{"compound": "Si(110) with one H on each top Si atom", "system": "etch step (*Si)(*SiH)2SiI + I(g) → (*SiH)2SiI2 + *Si• (I• breaking the Si-Si back bond), 1.25 nm² cell", "method": "r2SCAN+rVV10", "Si-I separation at the saddle point (bond formed in the reaction) [Å]": 2.90, "Si···Si separation in the transition state, a bond that is broken [Å]": 2.72, "lower bound on the imaginary frequency of the transition state [cm-1]": 186}